DFT results

MgZr3PdPt2Al2 in Amm2, (131) surface plane, outermost layer 2 Pt, subsurface 2 Zr by r2SCAN → work function φ 4.2 eV
Fe5SiB2 in I4/mcm, (101) surface plane, outermost layer Fe, subsurface Si by r2SCAN → work function φ 4.4 eV
CaCu5-type lanthanum pentanickel, (10-10) surface plane, outermost layer LaNi, subsurface Ni by r2SCAN → work function φ 3.1 eV [experiment: LaNi5 (phase not stated): work function = 3.47 eV (1200 to 1450 K, thermionic, at maximum emission current, thermionic emission)]
EuAu2Si2 in I4/mmm, (101) surface plane, outermost layer Au, subsurface Si by r2SCAN → work function φ 4.8 eV
Mn3As2 in C2/m, (20-1) surface, ending in Mn over MnAs by r2SCAN → work function φ 3.5 eV
L12 Ni3Pd, (110) surface plane, outermost layer 2 Ni, subsurface NiPd by r2SCAN → work function φ 4.4 eV
Cr8P5 in Amm2, (011) surface plane, outermost layer P, subsurface Cr by r2SCAN → work function φ 4.6 eV
Ta2V3Si in P63/mmc, (0001) surface plane, outermost layer Ta, subsurface Si by r2SCAN → work function φ 4.4 eV
ordered Cu2Hg0.6Zn0.4SnS4 in C2, (20-1) surface plane, outermost layer CuS (out of CuS2), subsurface Sn, CuS2 and Hg by r2SCAN → work function φ 5.4 eV
PrPdSn in P-62m, (11-21) surface plane, outermost layer 2 Pd, subsurface 2 Pr by r2SCAN → work function φ 3.3 eV
Ba5Mg2 in Ibam, (110) surface, ending in half a plane of Ba over Mg by r2SCAN → work function φ 2.5 eV
SrAu2Si2 in I4/mmm, (103) surface plane, outermost layer Au, subsurface Si by r2SCAN → work function φ 3.9 eV
Gd2Tl in P63/mmc, (10-10) surface plane, outermost layer half a plane of Gd, subsurface GdTl by r2SCAN → work function φ 3.1 eV
LaTi2Al20 in Fd-3m, (111) surface plane, outermost layer 3 Al, subsurface TiAl3 by r2SCAN → work function φ 4.4 eV
CsYbS2 in R-3m, (0001) surface plane, outermost layer half a plane of Cs, subsurface S by r2SCAN+rVV10 → work function φ 1.5 eV
ScCu2Si2 in I4/mmm, (101) surface, ending in Sc over Cu by r2SCAN → work function φ 2.8 eV
Bi3TiO7 in C2221, (111) surface, ending in Ti over O by r2SCAN → work function φ 5.3 eV
LaZn2Al in Cmcm, (001) surface, ending in half a plane of Zn over Zn by r2SCAN → work function φ 3.8 eV
Ca3Ag2Zn in P4/mmm, (103) surface, ending in Ca3Ag2Zn over Ca3Ag2Zn by r2SCAN → work function φ 2.9 eV
MgNb2O4 in Pbcm, (110) surface, ending in Nb2O over 3 O by r2SCAN → work function φ 3.7 eV
Ca2PdO4 in Pbam, (120) surface plane, outermost layer half a plane of Pd, subsurface O by r2SCAN → work function φ 5.0 eV
YFe2Si2 in I4/mmm, (101) surface plane, outermost layer half a plane of Y, subsurface Fe by r2SCAN → work function φ 3.2 eV
MgPd2PtO6 in Cmmm, (001) surface, ending in MgPtO4 over Pd2O2 by r2SCAN → work function φ 6.0 eV
Cu3Au-type TiZn3, (110) surface plane, outermost layer half a plane of Zn, subsurface TiZn by r2SCAN → work function φ 4.1 eV
LaCo2AsN in Cmcm, (100) surface plane, outermost layer LaCo2AsN, subsurface LaCo2AsN by r2SCAN → work function φ 3.8 eV
Zr3CoNiPdAl3 in P-6, (11-21) surface plane, outermost layer NiAl, subsurface Zr by r2SCAN → work function φ 4.3 eV
Sc3RuZn2 in P4/mmm, (001) surface plane, outermost layer Sc, subsurface Ru by r2SCAN → work function φ 3.1 eV
Ca3Ag2In4 in C2/m, (010) surface, ending in Ca3Ag2In4 over Ca3Ag2In4 by r2SCAN → work function φ 3.8 eV
ZrMn6Ge6 in P6/mmm, (10-11) surface plane, outermost layer 2 Ge, subsurface 3 Mn by r2SCAN → work function φ 4.6 eV
AuIn4S3 in Pmmn, (001) surface plane, outermost layer In, subsurface Au by r2SCAN+rVV10 → work function φ 4.3 eV
La4Au3Ge in Pmm2, (010) surface plane, outermost layer La2Au2, subsurface La2AuGe by r2SCAN → work function φ 2.9 eV
SrNiGe3 in I4mm, (001) surface, ending in half a plane of Sr over Ni by r2SCAN → work function φ 1.9 eV